Simulation summary

| Formula | Symmetry | System | Functional | Remark | Isotropic ²⁹Si hyperfine coupling a [MHz] | Axial ²⁹Si hyperfine coupling b (A∥ = a + 2b) [MHz] |
|---|---|---|---|---|---|---|
| α-quartz SiO2 | P3221 | S on O's site next to a vacancy of O, charge -1, spin 1/2, about C1 symmetry, nucleus: Si with 2 O at 1.66 to 1.69 Å, 1 S at 2.15 Å and 1 Si at 2.37 Å, with the most spin | HSE | a lower, rearranged state exists; the isotropic part lacks core polarization | -593 | -25.9 |
| 4H-SiC | P63mc | (Mg(Si)–F(i)) defect complex, 4H polytype, charge +1, spin 1, on the quasi-cubic site of Si, about Cs symmetry, nucleus: Si with 4 C at 1.85 to 1.89 Å, 1.85 Å from the atom with the most spin, mean of 2 alike, the higher in isotropic coupling's size of 2 such | HSE | the isotropic part lacks core polarization | 14.5 | -0.22 |
| diamond cubic Si | Fd-3m | Te on Si's site next to Zn on Si's site, charge +1, spin 1/2, about Cs symmetry, nucleus: Si with 1 Zn at 2.32 Å and 3 Si at 2.34 Å, 4.04 Å from the atom with the most spin | DD-PBE0 on HSE06 geometries | probably depends on the cell's size; rough, as it's sensitive to the k-mesh; the isotropic part lacks core polarization | 7.37 | -1.30 |
| Si2N2O | Cmc21 | substitutional vanadium impurity at the Si site, charge -2, spin 3/2, about C1 symmetry, nucleus: Si with 1 O at 1.64 Å and 3 N at 1.65 to 1.75 Å, 3.1 Å from the atom with the most spin | DD-PBE0 on HSE06 geometries | the isotropic part lacks core polarization | -8.66 | -0.60 |
| zinc-blende Si0.5Ge0.5 | - | (Sn(Ge)–V(Si)) defect complex, an ordered alloy, charge 0, spin 1, about C3v symmetry, nucleus: Si with 4 Ge at 2.39 to 2.41 Å, 2.4 Å from the atom with the most spin, mean of 6 alike | HSE | the ground state is unsure; probably depends on the cell's size; the isotropic part lacks core polarization | -3.50 | -2.41 |
| beta-Si3N4 | - | (Hf(Si)–V(N)) defect complex, charge -2, spin 1/2, on the N site with 3 Si at a mean 1.74 Å, about Cs symmetry, nucleus: Si with 4 N at 1.68 to 1.76 Å, 3.06 Å from the atom with the most spin | DD-PBE0 on HSE06 geometries | the isotropic part lacks core polarization | -6.96 | -2.74 |
| HfSiO4 | I41/amd | (Y(Hf)–V(O)) defect complex, charge 0, spin 1/2, about Cs symmetry, nucleus: Si with 3 O at 1.61 to 1.62 Å, with the most spin | DD-PBE0 on HSE06 geometries | this charge is never the stable one; the isotropic part lacks core polarization | -556 | -44.1 |